Computed values

Within ωB97M-V//PBE0-D3(BJ) in PySCF, the gas-phase reaction ScCl3 + NH3 → ScCl2(NH2) + HCl (remark: not checked against measurements) is found to have a reaction enthalpy change, ΔH_rxn (298 K) of 86.1 kJ mol⁻¹.

Within CCSD(T)//ωB97X-D3(BJ), the gas-phase insertion MoOF4 + SiCl2 → MoO(SiCl2F)F3 (remark: the same calculation in ωB97M-V missed its lab check on transition metals' reaction enthalpies) is found to have an enthalpy change from reactants to products at 298 K of -186.5 kJ mol⁻¹.

the homogeneous gas-phase protolytic reaction between SiH2Cl2 and HN(CH3)2 producing SiHCl2N(CH3)2 and H2 was studied in r²SCAN-D4//ωB97X-D3(BJ), where its enthalpy change from reactants to products at 298 K equals -70.6 kJ mol⁻¹.

Within ωB97M(2)//PBE0-D3(BJ), the gas-phase reaction AlH(CH3)2 → Al(CH3)2 + H (remark: not checked against measurements) is found to have a molar enthalpy of reaction at 298 K of 358.5 kJ mol⁻¹.